{"formula": "α-Hg3K2Ge2S8", "xc": "r2SCAN+rVV10", "principal component of the electric field gradient at the potassium site [×10²¹ V/m²]": -0.52, "quadrupole asymmetry parameter for potassium": 0.63, "K NQCC (absolute value) [MHz]": 0.758, "highest K NQR frequency [MHz]": 0.404, "principal component of the electric field gradient at the germanium site [×10²¹ V/m²]": -3.56, "quadrupole asymmetry parameter for germanium": 0.85}